| Compound | Symmetry | Method | Remark | Formation energy from the elements [eV atom⁻¹] |
|---|---|---|---|---|
| Al₂TeS₄ | No. 12 | r2SCAN+D3(BJ) | - | -0.91 |
| Sr₂AgSb | No. 166 | PET-OMat-S (machine-learned potential) | - | -0.71 |
| HfPd2Te6 | R-3 | BEEF-vdW | - | -0.35 |
| Sc₃NiZn₂ | No. 123 | MS0 | doubtful: it includes the strain energy of another functional's geometry | -0.44 |
| SrHSBr | No. 186 | HSE06 | - | -1.54 |
| B₂NSb | No. 122 | LDA | doubtful: it includes the strain energy of another functional's geometry | 0.06 |
| Ga4AlSb5 | I-4 | LDA | - | -0.12 |
| MoAgCu₂ | No. 25 | PET-OMAD-S (machine-learned potential) | - | 0.40 |
| AuInPd | R-3m | MACE-MPA-0 (machine-learned potential) | - | -0.21 |
| TaPtAl | Imma | rev-vdW-DF2 | doubtful: it includes the strain energy of another functional's geometry | -0.66 |
| Ru₃Ni₂Al₅ | No. 10 | r2SCAN | - | -0.77 |
| IrAsTe | No. 31 | rSCAN | - | -0.48 |